{"formula": "tantalum molybdenum tungsten nitride Ta₂MoWN₂", "sg": "P2₁/m", "case": "2 + 2 superlattice", "xc": "r2SCAN", "formation energy from the elements [eV per atom]": -0.86}
{"formula": "TaPd", "sg": "P4/nmm", "xc": "revTPSS", "remark": "doubtful: it includes the strain energy of another functional's geometry", "formation energy from the elements [eV per atom]": -0.35}
{"formula": "Y2NiRh", "sg": "Pmma", "case": "1 + 1 superlattice", "xc": "PBEsol", "formation energy from the elements [eV per atom]": -0.50}
{"formula": "cesium thallium nickel selenide CsTlNiSe₂", "sg": "Imm2", "xc": "MACE-MPA-0+D3(BJ) (machine-learned potential)", "formation energy from the elements [eV per atom]": -0.55}
{"formula": "niobium ruthenium oxide NbRuO₄", "sg": "Pmn2₁", "case": "2 + 2 superlattice", "xc": "SCAN+rVV10", "remark": "doubtful: it includes the strain energy of another functional's geometry", "formation energy from the elements [eV per atom]": -2.18}
{"formula": "Nb₂SeS", "sg": "Pmm2", "case": "1 + 1 superlattice", "xc": "PBEsol", "formation energy from the elements [eV per atom]": -0.89}
{"formula": "gadolinium copper silicide GdCuSi", "sg": "P6₃/mmc", "xc": "MACE-MPA-0 (machine-learned potential)", "formation energy from the elements [eV per atom]": -0.66}
{"formula": "intermetallic ZrNb₂Cd", "sg": "P4₂/mmc", "xc": "PBEsol", "formation energy from the elements [eV per atom]": 0.10}